## Ir2InGe (P4/mmm)
r2SCAN meta-GGA results
density ρ: 15.25 g cm⁻³
average nearest-neighbor distance ⟨dNN⟩: 2.671 angstrom
cell length a: 2.966 angstrom
lattice parameter c: 7.078 angstrom
avg. NN distance at the Ge site (8 neighbors): 2.592 angstrom

## Cu3Co4Ge2 (P-3m1)
r2SCAN meta-GGA results
remark: doubtful
bulk elastic modulus: 174 GPa

## rubidium magnesium thallium fluoride RbMgTlF₄ (I4mm, no. 107)
r2SCAN meta-GGA results
calculated Eg: 4.66 eV

## barium zinc antimonide Ba₃Zn₂Sb₄ (C2/m, no. 12)
r²SCAN+D4+SOC results
mean atomic volume: 33.3 Å³ per atom

## titanium vanadium molybdenum nitride Ti₂VMoN₂ (Imm2, no. 44), uniaxial strain ε = -1% along [001]
r2SCAN meta-GGA results
remark: without LO-TO splitting
highest Γ-point phonon frequency: 654 1/cm

## Ru₂AgNi intermetallic (P4mm, no. 99)
DFT (PBEsol) results
directionally averaged resistivity–mean free path product: 6.587 10⁻¹⁶ Ω m²
product of resistivity and electron mean free path in the ab plane: 5.378 10⁻¹⁶ Ω m²
c-axis resistivity–mean free path product: 11.96 10⁻¹⁶ Ω m²
ν (Hill average): 0.295
polycrystalline P-wave velocity: 5.538 km s⁻¹
transverse acoustic velocity vT in polycrystalline form: 2.984 km s⁻¹

## Bi₂OS₂ (P4/nmm, no. 129)
MACE-MPA-0+D3(BJ) (machine-learned potential) results
mean atomic volume: 21.5 Å³ per atom

## scandium gallium aluminum nitride ScGaAl₂N₄ (P3m1, no. 156)
DFT (PBEsol) results
average electron effective mass: 0.94 mₑ

## Sr2SbSnP (P21/m)
rMS-RPBEl results
average electron effective mass: 0.19 mₑ

## NbW₃ intermetallic (Immm, no. 71)
LAK results
average DOS within approximately ±0.2 eV of the Fermi level: 0.364 states/eV per atom
relative energy vs. the Fm-3m polymorph: 4.82 meV atom⁻¹

## BeCu2SnSeS3 (P1)
DFT (PBEsol) results
mean atomic volume: 18.7 Å³ per atom

## ZnPbAs2 (R3m)
r2SCAN meta-GGA results
remark: without LO-TO splitting
highest Γ-point phonon frequency: 221 1/cm